Calculated properties

Task: estimate the HSE06+D3 result for a 2D form of zirconium tetrafluoride (ZrF4) (Ccce) (3-layer-thick film).
Answer: average distance from each atom to its closest neighbor 2.113 Å, geometric thickness (center to center of the outermost atoms) 12.22 Å and average interlayer distance d 5.018 Å

Q: What does DFT (PBEsol) give for a (10-10)-oriented AgGdSi surface (P-62m) (12.1 Å slab)?
A: The average distance from each atom to its closest neighbor is 2.745 Å, the film thickness measured between the outermost atomic centers is 11.00 Å and the separation of the closest pair of atoms is 2.649 Å.

Q: What does DFT (r2SCAN) give for a (1 0 0)-oriented BaGa3Ni surface (I4mm) (11.0 Å slab)?
A: The average distance from each atom to its closest neighbor is 2.623 Å, the film thickness measured between the outermost atomic centers is 9.395 Å and the separation of the closest pair of atoms is 2.387 Å.

Task: estimate the DFT (PBEsol) result for a (0 0 1)-oriented S2SnSr surface (P2_1/m) (11.8 Å slab).
Answer: average distance from each atom to its closest neighbor 2.780 Å, film thickness measured between the outermost atomic centers 8.788 Å and separation of the closest pair of atoms 2.717 Å

Task: estimate the DFT (r2SCAN) result for a (1 1 0)-oriented Cu4PdPt5 surface (P4/mmm) (5.8 Å slab).
Answer: average distance from each atom to its closest neighbor 2.616 Å, film thickness measured between the outermost atomic centers 3.970 Å and separation of the closest pair of atoms 2.573 Å

Q: What does DFT (r2SCAN) give for a (0 1 0)-oriented As3CoMn3Ru2 surface (Amm2) (22.0 Å slab)?
A: The average distance from each atom to its closest neighbor is 2.458 Å, the film thickness measured between the outermost atomic centers is 21.00 Å and the separation of the closest pair of atoms is 2.334 Å.

Task: estimate the DFT (PBEsol) result for a (100)-cut slab of CaGa3Zn (about 8 Å thick, with strontium in place of the outermost calcium).
Answer: average distance from each atom to its closest neighbor 2.676 Å, geometric thickness (center to center of the outermost atoms) 6.658 Å and distance from a substituent to the closest unsubstituted atom of the slab 3.274 Å

Q: What does DFT (r2SCAN) give for a (10-10)-oriented K4Sb2Zn surface (R-3m) (5.1 Å slab)?
A: The average distance from each atom to its closest neighbor is 2.974 Å, the film thickness measured between the outermost atomic centers is 7.617 Å and the separation of the closest pair of atoms is 2.442 Å.

Task: estimate the DFT (r2SCAN) result for the (10-10) surface of Ti6CuGa2 (P-62m) (6.3 Å film).
Answer: average distance from each atom to its closest neighbor 2.633 Å, film thickness measured between the outermost atomic centers 4.807 Å and separation of the closest pair of atoms 2.522 Å

Q: What does DFT (r2SCAN) give for a (1 0 0)-oriented Ti5WZn2 surface (I4/mmm) (9.0 Å slab)?
A: The average distance from each atom to its closest neighbor is 2.665 Å, the film thickness measured between the outermost atomic centers is 6.976 Å and the separation of the closest pair of atoms is 2.593 Å.

Q: What does r2SCAN+D3(BJ) give for a 2D form of HfPtSe3Te (Cm) (layer number N = 1)?
A: The average distance from each atom to its closest neighbor is 2.573 Å, the geometric thickness (center to center of the outermost atoms) is 3.395 Å, the a-axis length is 3.764 Å and the b-axis lattice constant is 6.264 Å.

Q: What does DFT (r2SCAN) give for a (0 0 1)-oriented OTi3Zn2 surface (P4_132) (10.1 Å slab)?
A: The average distance from each atom to its closest neighbor is 2.186 Å, the film thickness measured between the outermost atomic centers is 9.374 Å and the separation of the closest pair of atoms is 1.902 Å.